Calculated properties

## an intermediate of the gas-phase protolysis WH2Cp2 + PH3 → WH(PH2)Cp2 + H2, singlet, whose only reacting bonds are the old W-H and the new W-P
ωB97X-D3(BJ) results
W-H distance (bond that the reaction breaks): 1.68 Å
W-H Mayer bond order (bond that the reaction breaks): 0.87
H-P distance (bond that the reaction breaks): 2.51 Å
H-P Mayer bond order (bond that the reaction breaks): 0.05
W-P distance (bond that the reaction forms): 2.62 Å
W-P Mayer bond order (bond that the reaction forms): 0.92